Calculated properties

PBE predicts that InGaPSb (#17) (remark: without LO-TO splitting) has a highest-frequency Γ mode without LO–TO splitting of 283 cm-1.
PET-OMat-S (machine-learned potential) gives Ba4Y2ScAlSe10 (Cm) (remark: without LO-TO splitting) a highest-frequency Γ mode without LO–TO splitting of 387 cm-1.